Mo self-diffusion along the Σ13 (510)[001] symmetric tilt grain boundary in bcc Mo was studied in DFT-r2SCAN (remark: this method missed its lab check), where its migration barrier of the Mo vacancy (along [001]) equals 1.15 eV, its migration barrier of the Mo vacancy (along [1-50]) equals 2.83 eV and its migration barrier of the Mo self-interstitial (along [001]) equals 0.47 eV.